{"compound": "WMo3Se4Te4", "space_group": "Pm", "system": "neutral Te vacancy (site 3 of 4), 24-atom cell", "method": "rev-vdW-DF2", "mean radial displacement of the defect's first coordination shell (positive outward) [angstrom]": -0.090, "largest displacement of a host atom [angstrom]": 0.137}
{"compound": "delta′-NNb", "space_group": "P6_3/mmc", "system": "neutral missing N atom, 36-atom cell", "method": "DFT (r2SCAN)", "mean radial displacement of the defect's first coordination shell (positive outward) [angstrom]": 0.004, "largest displacement of a host atom [angstrom]": 0.032}
{"compound": "Ga6Se5Te", "space_group": "Cm", "system": "neutral antisite Te on the Se sublattice (site 5 of 5), 36-atom cell", "method": "PBE+D3(BJ)", "mean radial displacement of the defect's first coordination shell (positive outward) [angstrom]": 0.068, "largest displacement of a host atom [angstrom]": 0.081}
{"compound": "Ge3Se3SnTe", "space_group": "Pm", "system": "neutral missing Sn atom, 32-atom cell", "method": "rVV10", "mean radial displacement of the defect's first coordination shell (positive outward) [angstrom]": -0.034, "largest displacement of a host atom [angstrom]": 0.309}
{"compound": "Hf3Se7TaTe", "space_group": "P3m1", "system": "neutral missing Se atom (site 5 of 7), 36-atom cell", "method": "rVV10", "mean radial displacement of the defect's first coordination shell (positive outward) [angstrom]": 0.304, "largest displacement of a host atom [angstrom]": 0.329}
{"compound": "InN", "space_group": "F-43m", "system": "neutral missing N atom, 32-atom cell", "method": "DFT (r2SCAN)", "mean radial displacement of the defect's first coordination shell (positive outward) [angstrom]": -0.039, "largest displacement of a host atom [angstrom]": 0.039}
{"compound": "Ag3AsCa3P2", "space_group": "P31m", "system": "neutral missing Ag atom, 27-atom cell", "method": "DFT-PBEsol", "mean radial displacement of the defect's first coordination shell (positive outward) [angstrom]": -0.021, "largest displacement of a host atom [angstrom]": 0.161}
{"compound": "AlAsGa2P2", "space_group": "Imm2", "system": "neutral missing Ga atom (next to 4 P), 30-atom cell", "method": "DFT-PBEsol", "mean radial displacement of the defect's first coordination shell (positive outward) [angstrom]": -0.160, "largest displacement of a host atom [angstrom]": 0.174}
{"compound": "Ga4S2SeTe", "space_group": "P3m1", "system": "neutral antisite Te on the Ga sublattice (site 4 of 4), 32-atom cell", "method": "PBE+D3(BJ)", "mean radial displacement of the defect's first coordination shell (positive outward) [angstrom]": 0.309, "largest displacement of a host atom [angstrom]": 0.359}
{"compound": "Ga2In5P7", "space_group": "Cm", "system": "neutral missing P atom (site 1 of 4), 28-atom cell", "method": "DFT-PBEsol", "mean radial displacement of the defect's first coordination shell (positive outward) [angstrom]": -0.171, "largest displacement of a host atom [angstrom]": 0.496}
{"compound": "MoS2Se2V", "space_group": "P3m1", "system": "neutral missing Mo atom, 24-atom cell", "method": "rev-vdW-DF2", "mean radial displacement of the defect's first coordination shell (positive outward) [angstrom]": -0.019, "largest displacement of a host atom [angstrom]": 0.099}
{"compound": "wurtzite TeZn", "space_group": "P6_3mc", "system": "neutral missing Zn atom, under +1% of biaxial strain in the (0001) plane, 36-atom cell", "method": "DFT-PBE", "mean radial displacement of the defect's first coordination shell (positive outward) [angstrom]": -0.116, "largest displacement of a host atom [angstrom]": 0.177}
{"compound": "beta-GaSe", "space_group": "P63/mmc", "system": "neutral Se vacancy, 32-atom cell", "method": "PBE+D3(BJ)", "mean radial displacement of the defect's first coordination shell (positive outward) [angstrom]": -0.206, "largest displacement of a host atom [angstrom]": 0.211}
{"compound": "ordered W0.5Mo0.5O2", "space_group": "P-6m2", "system": "neutral missing O atom (next to 3 Mo), 24-atom cell", "method": "PBE+D3(BJ)", "mean radial displacement of the defect's first coordination shell (positive outward) [angstrom]": -0.009, "largest displacement of a host atom [angstrom]": 0.039}
{"compound": "HfN3Ti2", "space_group": "I4/mmm", "system": "neutral missing N atom (next to 4 Hf and 2 Ti), 30-atom cell", "method": "DFT-PBEsol", "mean radial displacement of the defect's first coordination shell (positive outward) [angstrom]": 0.030, "largest displacement of a host atom [angstrom]": 0.048}
{"compound": "Al5PAs4", "space_group": "Cm", "system": "neutral As vacancy (site 3 of 4), 30-atom cell", "method": "DFT-PBEsol", "mean radial displacement of the defect's first coordination shell (positive outward) [angstrom]": -0.295, "largest displacement of a host atom [angstrom]": 0.528}
{"compound": "Nb", "space_group": "I4/mmm", "system": "neutral Nb vacancy, under +1.5% of biaxial strain in the (001) plane, 32-atom cell", "method": "DFT-PBEsol", "mean radial displacement of the defect's first coordination shell (positive outward) [angstrom]": -0.037, "largest displacement of a host atom [angstrom]": 0.133}
{"compound": "rock-salt SbY", "space_group": "Fm-3m", "system": "neutral missing Sb atom, 32-atom cell", "method": "DFT-PBEsol", "mean radial displacement of the defect's first coordination shell (positive outward) [angstrom]": 0.032, "largest displacement of a host atom [angstrom]": 0.032}
{"compound": "AlAs5Ga2In2", "space_group": "R3m", "system": "neutral antisite Al on the As sublattice (next to 1 Al and 3 In), 40-atom cell", "method": "DFT-PBE", "mean radial displacement of the defect's first coordination shell (positive outward) [angstrom]": 0.045, "largest displacement of a host atom [angstrom]": 0.181}
{"compound": "Ir2O8RuW", "space_group": "Pmmm", "system": "neutral missing Ir atom (site 2 of 2), 24-atom cell", "method": "DFT-PBE", "mean radial displacement of the defect's first coordination shell (positive outward) [angstrom]": 0.190, "largest displacement of a host atom [angstrom]": 0.224}
{"compound": "Al3CuPt", "space_group": "P3m1", "system": "neutral missing Pt atom, 30-atom cell", "method": "DFT-PBE", "mean radial displacement of the defect's first coordination shell (positive outward) [angstrom]": -0.064, "largest displacement of a host atom [angstrom]": 0.159}
{"compound": "N3Nb2Ta", "space_group": "P-62m", "system": "neutral missing N atom, 36-atom cell", "method": "DFT-PBEsol", "mean radial displacement of the defect's first coordination shell (positive outward) [angstrom]": 0.010, "largest displacement of a host atom [angstrom]": 0.016}
{"compound": "Pd4Y3", "space_group": "R-3", "system": "neutral antisite Y on the Pd sublattice (site 2 of 3), 28-atom cell", "method": "DFT (r2SCAN)", "mean radial displacement of the defect's first coordination shell (positive outward) [angstrom]": 0.280, "largest displacement of a host atom [angstrom]": 0.428}
{"compound": "Al3AsB3P5", "space_group": "Pmm2", "system": "neutral antisite P on the Al sublattice (next to 4 P), 24-atom cell", "method": "DFT-PBE", "mean radial displacement of the defect's first coordination shell (positive outward) [angstrom]": 0.031, "largest displacement of a host atom [angstrom]": 0.046}
{"compound": "Si2CO6", "space_group": "C2", "system": "neutral Si vacancy, 36-atom cell", "method": "DFT-PBEsol", "mean radial displacement of the defect's first coordination shell (positive outward) [angstrom]": -0.126, "largest displacement of a host atom [angstrom]": 0.350}
{"compound": "zircon-type O4SiZr", "system": "neutral antisite Si on the Zr sublattice, 36-atom cell", "method": "DFT (LDA)", "mean radial displacement of the defect's first coordination shell (positive outward) [angstrom]": -0.054, "largest displacement of a host atom [angstrom]": 0.456}
{"compound": "AlIn3N4", "space_group": "P-43m", "system": "neutral Al-on-In antisite, 32-atom cell", "method": "DFT-PBEsol", "mean radial displacement of the defect's first coordination shell (positive outward) [angstrom]": -0.207, "largest displacement of a host atom [angstrom]": 0.207}
{"compound": "Ge5Si2", "space_group": "P-1", "system": "neutral antisite Ge on the Si sublattice (next to 4 Ge), 28-atom cell", "method": "DFT-PBEsol", "mean radial displacement of the defect's first coordination shell (positive outward) [angstrom]": 0.039, "largest displacement of a host atom [angstrom]": 0.043}
{"compound": "α-Ga2O3", "system": "neutral missing Ga atom, 40-atom cell", "method": "DFT-PBE", "mean radial displacement of the defect's first coordination shell (positive outward) [angstrom]": 0.173, "largest displacement of a host atom [angstrom]": 0.292}
{"compound": "Zr3NbC4", "space_group": "R-3m", "system": "neutral Zr vacancy (site 2 of 2), 32-atom cell", "method": "DFT-PBE", "mean radial displacement of the defect's first coordination shell (positive outward) [angstrom]": 0.090, "largest displacement of a host atom [angstrom]": 0.093}
{"compound": "ordered AlP0.875As0.125", "space_group": "R3m", "system": "neutral missing Al atom (site 2 of 8), 48-atom cell", "method": "DFT-PBE", "mean radial displacement of the defect's first coordination shell (positive outward) [angstrom]": -0.046, "largest displacement of a host atom [angstrom]": 0.085}
{"compound": "HfO6Sr2Ti", "space_group": "I4/m", "system": "neutral antisite Sr on the Ti sublattice, 40-atom cell", "method": "DFT-PBE", "mean radial displacement of the defect's first coordination shell (positive outward) [angstrom]": 0.234, "largest displacement of a host atom [angstrom]": 0.690}